{"formula": "HfB2", "sg": "P6/mmm", "case": "beryllium diffusion by exchange with a vacancy, Hf-site species + V_Hf pair, chemical-potential range cut off by elemental precipitation or spontaneous vacancies, stability against other compounds not imposed", "xc": "r2SCAN", "remark": "this method missed its lab check; may not be converged with the cell's size; diffusion in real samples may be far faster", "diffusion activation energy at the equilibrium vacancy concentration under Hf-rich conditions [eV]": 9.32, "diffusion activation energy at the equilibrium vacancy concentration under B-rich conditions [eV]": 6.11}
{"formula": "Mo2C", "sg": "Pbcn", "case": "zinc diffusion by exchange with a vacancy, Mo-site substitution plus Mo vacancy, a < c < b cell convention, element-rich limits at the elemental phases or spontaneous vacancy onset, ignoring other compounds", "xc": "optB86b-vdW on r2SCAN geometries", "remark": "the same calculation in r2SCAN missed its lab check; diffusion in real samples may be far faster", "diffusion activation energy at the equilibrium vacancy concentration under Mo-rich conditions [eV]": 5.29, "diffusion activation energy at the equilibrium vacancy concentration under C-rich conditions [eV]": 5.01}